First-principles data

When WSi2 (C11 tetragonal, I4/mmm) is measured, the formation enthalpy is -0.318 eV/atom. When tungsten silicide (WSi₂) (Fm3̄m) is calculated with MACE-MPA-0 (machine-learned potential), the E_form is 0.51 eV per atom. We ran PET-OMAD-S (machine-learned potential) on GeHg₂Se₄ (Aem2) and found that its E_form is -0.19 eV per atom. We ran GGA-PBE on AgAlHf₂O₆ (P4/mmm) (remark: doubtful) and found that its E_form is -2.04 eV per atom. In experiments on SrHfO3 (monoclinic), the formation enthalpy is -1783.6 kJ/mol (298 K). When cubic strontium hafnium oxide is calculated with LDA (remark: doubtful: it includes the strain energy of another functional's geometry), the E_form is -3.67 eV per atom. We ran MACE-MPA-0+D3(BJ) (machine-learned potential) on Mo₂S₃Te (P3̄m1) (P3m1 ordering, 5% unlike pairs) and found that its E_form is -0.76 eV per atom. When Cs₂N₂TeZn₃ (P6/mmm) is calculated with SevenNet-l3i5 (machine-learned potential), the E_form is -0.14 eV per atom. We ran SevenNet-l3i5 (machine-learned potential) on Cd₂MgSe₃ (P6₃mc) and found that its E_form is -0.83 eV per atom. When GaIn₅P₆ (P3m1) is calculated with GGA-PBE (remark: doubtful: it includes the strain energy of another functional's geometry), the E_form is -0.26 eV per atom. When AlCMo₄P₂ (P3̄m1) is calculated with GGA-PBEsol (remark: doubtful: it includes the strain energy of another functional's geometry), the E_form is -0.30 eV per atom. We ran GGA-PBEsol on SnNbGe2 (Pmm2) and found that its E_form is 0.41 eV per atom. When B2 CoFe (Pm3̄m) is calculated with RPBE, the E_form is -0.09 eV per atom. When Pt4BC (I4/mmm) is calculated with GGA-PBEsol, the E_form is 0.45 eV per atom. When C₂N₃Nb₂Ti₃ (R3m) is calculated with GGA-PBE, the E_form is -1.18 eV per atom. When C₂Pb₅Si₃ (Cm) is calculated with GGA-PBE, the E_form is 0.46 eV per atom. We ran PBE+U on NaCoNiF6 (P42nm) and found that its E_form is -2.44 eV per atom. When AlCo₂Mo (Fm3̄m) is calculated with LDA, the E_form is -0.21 eV per atom. When TaSbO5 (Cmmm) is calculated with r²SCAN, the E_form is -2.02 eV per atom. When GeS₃SeSn (P3m1) is calculated with r2SCAN+rVV10, the E_form is -0.38 eV per atom. We ran GGA-PBE on Hf₂Ni₁₂P₇ (P6̄) and found that its E_form is -0.71 eV per atom. We ran GGA-PBEsol on AuNa₃O (Pm3̄m) and found that its E_form is -0.76 eV per atom. We ran PBE+U on CuCrGeO4 (P6222) and found that its E_form is -1.58 eV per atom. We ran GGA-PBEsol on InO₃Ti (R3c) and found that its E_form is -2.25 eV per atom. We ran MACE-MPA-0 (machine-learned potential) on MoS₃SeTa (P3m1) (remark: doubtful: it includes the strain energy of another functional's geometry) and found that its E_form is -0.88 eV per atom. When Sr3As4 (Fdd2) is calculated with SevenNet-0 (machine-learned potential), the E_form is -0.95 eV per atom. Measurements on SnSe2 (P-3m1) find a formation enthalpy of -124.7 kJ/mol (298 K). When tin(IV) selenide (SnSe₂) (I4̄2d) is calculated with r²SCAN (remark: doubtful: it includes the strain energy of another functional's geometry), the E_form is -0.38 eV per atom. When CoFe₂Mn (R3̄m) is calculated with GGA-PBEsol (remark: doubtful), the E_form is 0.04 eV per atom. We ran PBE+D4 on CaCdI4 (P2/m) and found that its E_form is -1.44 eV per atom. When Ho₃MnP₄Sc₃ (P6₃mc) is calculated with GGA-PBE, the E_form is -1.02 eV per atom. When BN₃Sc₂ (P3̄m1) is calculated with LDA, the E_form is -1.22 eV per atom. We ran PET-OMat-S (machine-learned potential) on PtS₂Se₂Zr (Pm) (remark: doubtful: it includes the strain energy of another functional's geometry) and found that its E_form is -0.81 eV per atom. We ran r2SCAN+rVV10 on MgO₂Sn (P4mm) (remark: doubtful: it includes the strain energy of another functional's geometry) and found that its E_form is -1.99 eV per atom. When In3NPAs (P3m1) is calculated with LDA, the E_form is -0.07 eV per atom.